First-principles data

| crystal | space group | case | method | remark | log10 of the vacancies per host atom needed to trap half of the Cl (100 °C) | log10 of the vacancies per host atom needed to trap half of the Cl (400 °C) | log10 of the vacancies per host atom needed to trap half of the Cl (800 °C) |
|---|---|---|---|---|---|---|---|
| TiAl3 | I4/mmm | Cl trapped at a vacancy of Ti | PBEsol on rescaled r²SCAN geometries | not checked against measurements | -44.8 | -25.3 | -16.3 |
| Ni3Al | Pm-3m | Cl trapped at a vacancy of Al | RPBE on rescaled r²SCAN geometries | not checked against measurements; run without spin, though r2SCAN would give the crystal moments; the small cell strains the interstitial, raising its energy | -48.1 | -27.3 | -17.6 |